First-principles data

formula  symmetry  system  theory  remark  result
U2CN  I4_1/amd  -  r2SCAN+rVV10  the crystal is unstable  −ΔE_rxn with H2O(s) 3.63 eV per molecule
PtBaCl6  R-3  -  G0W0@HSE06  -  lowest direct QP gap from one-shot GW starting from HSE06 4.48 eV; excess of the smallest direct quasiparticle bandgap over the fundamental one in one-shot GW from HSE06 0.13 eV
BiMg7  P-6m2  -  r2SCAN+rVV10  -  shear modulus of elasticity 17 GPa; modulus of elasticity 46 GPa
Mg3SiS4I2  C2  -  r²SCAN  -  E_form -1.19 eV atom⁻¹
MoVKF6  P4mm  -  r2SCAN+U+rVV10  -  magnetic moment 0.00 μ_B/atom
ZnPt7Si  Amm2  -  r²SCAN  -  shear modulus of elasticity 75 GPa; modulus of elasticity 205 GPa
Ga2Co4WZr  P4/mmm  double counting: fixed, kelvin: 600  PBEsol+DMFT at 600 K with a fixed double counting  -  relative DMFT spectral weight of the magnetic ions at the poorer gap edge (taken as 0 for no gap or a gap set by a wide band) 0.0 %
Fe4MnSiB2  I4/mcm  -  r²SCAN  -  density 6.90 g/cm3; decomposition energy ΔEd (compound minus competing phases) 31 meV per atom; atomisation energy per atom 5.15 eV atom⁻¹; density of states at the Fermi level 0.49 per eV per atom